Computed values

formula, space group, system, method, remark, result
"initially bare RuAl(110), after adsorbing 12.0 Cl per nm²", -, 1.00 nm² cell, r2SCAN+rVV10, "a rebuilt layer, which a real surface needn't reach; r2SCAN+rVV10's magnetism here may be an artefact", number of broken back bonds in the cell 9
the gas-phase ion-pair formation e⁻ + Mo(CO)2(NH3) → Mo(CO)2⁻ + NH3⁺ + e⁻, -, -, r2SCAN-D4//ωB97X-D3(BJ), not checked against measurements; a ground state's spin is unsure, thermochemical threshold energy at 0 K 9.76 eV
aqueous [Ge(C2O4)(OH)4]²⁻, -, "octahedral, singlet, ligand bound by 2 carboxyl O; ligand, in any protonation state: oxalate", ωB97M-V/SMD//B3LYP-D4 with no outer waters, -, Wiberg bond order from Ge to the ligand's carboxyl O 0.37; Wiberg bond order from Ge to hydroxide 0.61
water-solvated [Ge(H3SiO4)2(OH)2] complex, -, "tetrahedral, singlet, ligand bound by 2 O, protonated at O ×6; ligand, in any protonation state: silicate", ωB97M-V/SMD//B3LYP-D4 with no outer waters, -, intrinsic atomic orbital charge on Ge 1.82 e; mean intrinsic atomic orbital charge per H3SiO4 ligand -0.47 e; mean intrinsic atomic orbital charge per hydroxide ligand -0.44 e; intrinsic atomic orbital charge on the most positive H 0.433 e
ALD surface step NH3* + F* → NH2* + HF* on Mo(110) with 7.1 nm⁻² of preadsorbed F, -, 1.12 nm² surface supercell, harmonic transition-state theory on RPBE//rev-vdW-DF2, "the layer rearranges into a higher form than its reference, and a lower one may exist; an adsorbed state may be short-lived", "log10 of the backward rate constant in s⁻¹ (300 °C, per site at unit coverages) 12.5"
HF-assisted B–F bond hydrolysis in aqueous [B(OH)2F-F]⁻, -, "extra explicit H2O: 3, etchant: 1 mol/L, mechanism: dissociative", DLPNO-CCSD(T)/CBS//B3LYP-D4 plus ωB97M-V/SMD solvation, this method missed its lab check, "Gibbs energy barrier at 25 °C (largest rise from the reactants or any minimum reached first) 70.1 kJ/mol; log10 of the Eyring rate per bond in s⁻¹ (25 °C, 1 mol/L of etchant) 0.5"
gas-phase dissociation PH2(NHMe)⁺ → PH2⁺ + NHMe, -, -, ωB97M-V//ωB97X-D3(BJ), not checked against measurements, dissociation energy at 0 K 4.56 eV
(0001) face of ruthenium with 25% of its hcp hollows filled by oxygen in a 2×2 superstructure, -, "surface Ru atom (bonded to O and 9 Ru, and to 2 C and W of the adsorbate; 0.9 Å below the adsorbate-free surface's top heavy atom; one of 3 alike) beside intact adsorbed W(CO)6, adsorption density 0.99 nm⁻²", r2SCAN+rVV10, "at best metastable, as a reacted form is lower", bond length Ru-O 2.04 Å; shortest bond length Ru-Ru 2.69 Å; longest bond length Ru-Ru 2.81 Å; bond length Ru-C (to the adsorbate) 2.28 Å; bond length Ru-W (to the adsorbate) 2.82 Å
amorphous InGaO_x (In/Ga = 1/2), -, "In atom (with a share of the trapped electrons; neighbours O at 2.10, 2.14, 2.39 and 2.49 Å; nearest metal Ga at 2.75 Å; 1.9 Å from the defect) at an O vacancy (charge 0; the missing O was bonded to 2 In and 1 Ga; nearest metals Ga at 1.6 Å, In at 1.9 Å, In at 2.4 Å, Ga at 3.0 Å and Ga at 3.4 Å)", r²SCAN, not checked against measurements; a learned potential made the glass; with the core hole its sign may differ, initial-state In 1s binding-energy shift (relative to its element's mean in the defect-free film) 0.23 eV; initial-state In 1s binding-energy shift (relative to the same atom without the defect) 0.12 eV
removal of one iodine atom from an isolated WOI molecule to leave WO, -, -, r2SCAN-D4//ωB97X-D3(BJ), not checked against measurements; a ground state's spin is unsure, bond dissociation energy at 0 K 3.57 eV
"Cl–H bond cleavage in adsorbed HCl on Rh(111), leaving Cl* and H*", -, -, RPBE//rev-vdW-DF2, not checked against measurements, reaction energy (each species adsorbed separately) -1.29 eV
hawleyite (CdS), -, "N-on-S substitution, using elemental reference phases for the atomic chemical potentials", rev-vdW-DF2 with HSE06 band edges, not checked against measurements, formation energy with Fermi level in mid gap 3.47 eV; most stable charge with Fermi level in mid gap -1 e
m-HfO2(-111)-supported In_5 cluster (bare support), -, no reaction with the surface, r2SCAN+rVV10, "this method missed its lab check; a larger cell may hold a lower, longer shape; the flat form isn't level", energy of the heaped or upright form less the flat-lying form 0.38 eV
N_Si at a Si dangling-bond site backed by three Si atoms near the Si(001)/HfO2 interface, -, "d = 0.6 Å into Si, interface 1: upper Si(001)/HfO2", HISS, one site in one model; shallow levels aren't counted, stable charge across the gap of Si 0.00 e
wurtzite AlN, P63mc, "Si on N's site, charge 0, spin 1/2, about C1 symmetry, nucleus: Al with 3 N at 1.88 to 1.89 Å and 1 Si at 2.25 Å, 2.25 Å from the atom with the most spin", PBEsol on HSE06 geometries, the isotropic part lacks core polarization, isotropic ²⁷Al hyperfine coupling a -12.0 MHz; axial ²⁷Al hyperfine coupling b (A∥ = a + 2b) 0.35 MHz
gaseous Al(C5Me5)Me⁺, -, "singlet, cation of: methyl(pentamethylcyclopentadienyl)aluminium", ωB97X-D3(BJ), -, Hirshfeld charge on the Al atom 0.61 e; Hirshfeld charge on the pentamethylcyclopentadienyl ligand 0.44 e; Hirshfeld charge on the methyl ligand -0.04 e
CuAu-type GaInAs2, -, "C-on-As substitution, In and Ga in alternate (001) planes (the real alloy is mostly random), charge -1, C2v symmetry", PBEsol at r2SCAN's lattice, -, "mean distance from C to 2 Ga neighbours (for the defect's C, 64-site cell, one k-point) 2.037 Å"
net ALD reaction NbBr5(g) + 13/8 Si2H6(g) → NbSi2(s) + 39/8 H2(g) + 5/4 SiBr4(g), -, -, ωB97M-V with measured sublimation enthalpies and rev-vdW-DF2's formation energy of the solid, this method missed its lab check, reaction enthalpy at 298 K -3.82 eV
single Na atom on freestanding pristine monolayer MoS2 in the 1H phase, -, -, RPBE on r2SCAN+rVV10 geometries, not checked against measurements, barrier to pass through the sheet from where it lands 8.15 eV
a-HfO2/a-SiO2 stack (model 2), -, Hf atom (bonded to 7 O at 2.04 to 2.36 Å; 5.4 Å into the amorphous HfO2 from the interface) in a stack, HSE06 ΔSCF, atoms' shifts narrowly missed their lab check; one small model of the interface; the frozen core made Hf's shifts 21% too large in test molecules, core-level Hf 4f binding-energy shift (relative to the mean line inside the amorphous HfO2) 0.29 eV
amorphous InGaZnO4 with a low mass density of 4.75 g cm⁻³, -, "In atom (bonded to 6 O; 3.62 Å from the defect) at an O vacancy holding one H (charge +1; as H on metal; the missing O was bonded to 1 In, 1 Ga and 2 Zn; nearest metals Zn at 1.7 Å, Zn at 1.9 Å, Ga at 2.2 Å, In at 2.5 Å and Zn at 3.1 Å)", r²SCAN, "not checked against measurements; a learned potential made the glass; without the cell's charged background, about 0.2 eV higher per unit of positive charge; with the core hole its sign may differ", initial-state In 1s binding-energy shift (relative to its element's mean in the defect-free film) 0.22 eV; initial-state In 1s binding-energy shift (relative to the same atom without the defect) 0.01 eV
amorphous-phase Si4O5N2, -, "one CH4 molecule, guest stationary in the most stable position of one cell, its centre 2.63 Å from the nearest atom of the empty glass, nearest guest–host pair H–O at 2.17 Å", r2SCAN+rVV10, a learned potential made the glass, harmonic wavenumber of the guest with the glass held still (7th highest mode) 1330 cm-1; harmonic wavenumber of the guest with the glass held still (8th highest mode) 1320 cm-1; harmonic wavenumber of the guest with the glass held still (9th highest mode) 1320 cm-1; harmonic wavenumber of the guest with the glass held still (10th highest mode) 350 cm-1; harmonic wavenumber of the guest with the glass held still (11th highest mode) 330 cm-1; harmonic wavenumber of the guest with the glass held still (12th highest mode) 250 cm-1
isolated Li⁰–V⁰ atom pair, -, "lowest electronic state found, relative to the separated-atom limit", scalar-relativistic PBE0, not checked against measurements, interaction energy (1.3 Å apart) 5.491 eV; interaction energy (1.4 Å apart) 3.962 eV; interaction energy (1.5 Å apart) 2.753 eV; interaction energy (1.6 Å apart) 1.815 eV; interaction energy (1.8 Å apart) 0.556 eV; interaction energy (2 Å apart) -0.185 eV
"4H-SiC(000-1), with one H on each top C atom", -, "etch step (*Si)3CH + H2O(g) → (*Si)3C(OH) + H2(g) (H2O replacing H), 0.98 nm² cell", HSE06-D3(BJ)//r2SCAN+rVV10 with a CCSD(T) cluster correction, r2SCAN+rVV10 missed its lab check on barriers; a lower path may exist; on the hexagonally stacked one of this polytype's two terraces, "activation barrier (from the adsorbed state) 4.87 eV; transition-state energy (relative to the separated reactants) 4.73 eV; reverse barrier (from the adsorbed products) 3.26 eV; overall barrier (largest rise from any state to a later one, desorption included) 4.87 eV"
BuOH adsorbed on amorphous SiO2 with 4.1 OH per nm², -, "adsorbed without dissociation, 0.69/nm²", r2SCAN+rVV10, "one small patch, and a learned potential made the glass; the surface is metastable, as it has a lower form", "shortest hydrogen bond (O-H···O, from the surface's H to the acceptor) 1.59 Å; largest change in C-O bond length on adsorption 0.018 Å; largest change in O-H bond length on adsorption 0.012 Å"
adsorbate-free Mo(110) against non-crystalline Si3N4 with 4.3 NH2 and 4.3 NH per square nanometre, -, "initial uptake of Mo(CO)6 after the inhibitor HCOOH (100 Pa; a full layer wherever it stays), under 10 Pa of precursor", transition-state theory on rev-vdW-DF2//r2SCAN+rVV10 (no better than guessing on published processes), "this method missed its lab check on sticking probabilities; first steps on ideal surfaces, not a film's selectivity; one patch of a glass that a learned potential made; the slab has a lower form; this approach missed its lab check on selectivity; uptake on Si3N4 may be too high", log10 of the uptake rate on Mo(110) over that on Si3N4 (150 °C) -7.9
diamond cubic Si, Fd-3m, "interstitial Ru, in its lowest form at each charge", HSE06, the spin is unsure, "relaxation volume (charge +1, Fermi level at the valence band top) 2.5 Å³; relaxation volume (charge +1, Fermi level at the conduction band bottom) -0.3 Å³; slope of the formation energy with tensile biaxial strain in the (001) plane (charge +1, Fermi level at the valence band top, minimum over orientations) -40 meV/%; slope of the formation energy with tensile biaxial strain in the (001) plane (charge +1, Fermi level at the valence band top, maximum over orientations) 21 meV/%; slope of the formation energy with tensile strain under uniaxial stress along [110] (charge +1, Fermi level at the valence band top, minimum over orientations) -19 meV/%; slope of the formation energy with tensile strain under uniaxial stress along [110] (charge +1, Fermi level at the valence band top, maximum over orientations) 10 meV/%"
cubic CoSi2, Fm-3m, Al-on-Co substitution, r²SCAN, -, relaxation volume (192-site supercell) 10.8 Å³; distance from the defect atom to the nearest Si atom 2.48 Å; Bader charge of the Al defect atom 1.87 e
H3O⁺-assisted hydrolysis of Si(OH)2F–CH3 (a cluster mimicking low-k organosilica) at the Si–C bond in water, -, "3 added explicit waters, c(etchant) = 1 mol/L, along the associative path", DLPNO-CCSD(T)/CBS//B3LYP-D4 plus ωB97M-V/SMD solvation, "this method missed its lab check; probably too high, as the hydronium must stay beside the bond", "Gibbs energy of the reactant complex relative to the separated reactants (25 °C) 34.3 kJ/mol; Gibbs energy of the first transition state relative to the separated reactants (Si-O forms, 25 °C) 71.0 kJ/mol; Gibbs energy of the intermediate relative to the separated reactants (adduct, 25 °C) 70.1 kJ/mol; Gibbs energy of the second transition state relative to the separated reactants (Si-C breaks and 2 H transfers, 25 °C) 202.7 kJ/mol; Gibbs energy of the product complex relative to the separated reactants (25 °C) -44.5 kJ/mol"
Ruddlesden-Popper Sr4Ti3O10, -, "(001) film at -2% biaxial strain, space group Cmce", PBEsol, not checked against measurements, strain energy relative to the stress-free cell 162.9 meV per formula unit; mean in-plane stress (positive if tensile) -6.1 GPa
bare (110) surface of rutile SnO2, -, surface Sn atom (bonded to 5 O; 1.6 Å below the surface's top heavy atom; one of 6 alike), r2SCAN on r2SCAN+rVV10 geometries, -, Bader charge of Sn (ground state) 2.48 e
zinc-blende SiGe, F-43m, "F interstitial next to a Ge vacancy defect, an ordered alloy, charge -2, spin 1/2, about Cs symmetry, nucleus: Ge with 3 Si at 2.39 to 2.45 Å, with the most spin, mean of 2 alike", r2SCAN on HSE06 geometries, the isotropic part lacks core polarization, isotropic ⁷³Ge hyperfine coupling a -199 MHz; axial ⁷³Ge hyperfine coupling b (A∥ = a + 2b) -9.03 MHz